When the (001) facet of CsVSe2 (space group C2/c) (5.3 Å film) is calculated with r2SCAN+rVV10, the computed bandgap energy is 0.9 eV.
When the (100) facet of RhNiP (space group P4/nmm) (8.7 Å film) is calculated with LDA, the computed bandgap energy is 0.0 eV.
When a (11-20) film of NiAuIn2 (about 8 Å thick, with Ag for the outermost In) is calculated with HSE06, the computed bandgap energy is 0.0 eV.
When the (010) facet of Fe2HfSi2 (space group Pbcm) (6.9 Å film) is calculated with PBEsol+DMFT, the computed bandgap energy is 0.0 eV.
We ran HSE06 on the (10-10) facet of LuCuAl (space group P-62m) (18.1 Å film) and found that its computed bandgap energy is 0.0 eV.
When the (100) facet of MgCd2S2Se (space group Imm2) (10.4 Å film) is calculated with HISS, the computed bandgap energy is 3.3 eV.
When a (001) slab of Ti2Nb (about 13 Å thick) is calculated with HSE06, the computed bandgap energy is 0.0 eV.
We ran HSE12s on a 2D sheet of ordered PtSe1.5Te0.5 (space group Pm) (1 layer) and found that its computed bandgap energy is 1.4 eV.
When the (101) facet of Pt2Ni3Al5 (space group P4/mmm) (11.6 Å film) is calculated with HISS, the computed bandgap energy is 0.0 eV.
When a 2D sheet of FeC6Sn2N6 (space group P-3) (2 layers) is calculated with TM (remark: doubtful: the result may have an error that comes from the set-up or the analysis), the computed bandgap energy is 3.1 eV.
When Zr3CoGe2 (space group Pnma) is calculated with vdW-DF-cx, the computed bandgap energy is 0.0 eV.
We ran BEEF-vdW on the (100) surface of Zr2PtGe2 (space group P4/mbm) (6.5 Å film) and found that its computed bandgap energy is 0.2 eV.
We ran HSEsol on a (100) film of BaRuIrAs2 (about 8 Å thick) and found that its computed bandgap energy is 0.0 eV.
We ran GGA-PBEsol on KCl2 (space group C2/m) and found that its computed bandgap energy is 2.7 eV.
We ran GGA-PBEsol on the (110) facet of RuZn4 (space group I4/m) (4.4 Å film) and found that its computed bandgap energy is 0.0 eV.
When the (11-20) facet of SrLaIr2Ga2 (space group P-3m1) (4.3 Å film) is calculated with HSEsol, the computed bandgap energy is 0.0 eV.
We ran rev-vdW-DF2 on Ti2Pt6CuAg3 (space group Cm) and found that its computed bandgap energy is 0.0 eV.
When a (001) slab of ThC (about 8 Å thick, with Zr for the outermost Th) is calculated with v2-sregTM, the computed bandgap energy is 0.0 eV.
When a (10-10) slab of FePt2 (about 13 Å thick, with Ru for the outermost Fe) is calculated with SOGGA, the computed bandgap energy is 0.0 eV.
When the (11-20) facet of Ge4S2SeTe (space group R3m) (5.9 Å film) is calculated with r²SCAN, the computed bandgap energy is 1.0 eV.
We ran HSE06 on ZrPtAl (space group P-62m) and found that its computed bandgap energy is 0.0 eV.
When the (100) facet of LaRhAgGa2 (space group P4/nmm) (8.6 Å film) is calculated with r2SCAN+D3(BJ)-ATM+SOC, the computed bandgap energy is 0.0 eV.
When In4Al2P3SbAs2 (space group R3) is calculated with MS0, the computed bandgap energy is 0.7 eV.
When the (101) facet of PdSe (space group P42/mmc) (9.5 Å film) is calculated with HSE06, the computed bandgap energy is 0.6 eV. In experiments on PdSe (B34, P42/m), the band gap is 0.2 eV (polycrystal, thermal gap, n-type).